First-principles data

Ni6O5F2 in R-3m, no. 166 by r²SCAN+U+rVV10 -> E_f -1.45 eV atom⁻¹
CrSbF10 in P21/c, no. 14 by r²SCAN+U+rVV10 -> E_f -2.37 eV atom⁻¹
AlPO4 in P21/c by r2SCAN -> E_f -2.82 eV atom⁻¹ [experiment: AlPO4 (phase not stated): formation enthalpy = -1733.8 kJ/mol (single crystal, 298 K)]
MgSc2GeP4 in P21, no. 4 by r²SCAN+rVV10 -> E_f -0.81 eV atom⁻¹
NiInGaO4 in C2/c by r²SCAN+U -> E_f -1.82 eV atom⁻¹
Bi2PdLa in P21/m, no. 11 by r²SCAN+rVV10 -> E_f -0.82 eV atom⁻¹
RuZrO4 in I41md, no. 109 by r²SCANh -> E_f -2.38 eV atom⁻¹
Mo4As3 in C2/m by r2SCAN -> E_f -0.16 eV atom⁻¹
SiO in C2, no. 5 by r2SCAN -> E_f -2.21 eV atom⁻¹ [experiment: SiO (amorphous): formation enthalpy = -445.6 kJ/mol (298 K)]
Mo2Ni3N4 in P-1, no. 2 by r2SCAN -> E_f -0.23 eV atom⁻¹
NbRuS4 in C2/m by r²SCAN+rVV10 -> E_f -0.87 eV atom⁻¹
CaV4CoInSi in Pmma, no spin by r2SCAN -> E_f -0.37 eV atom⁻¹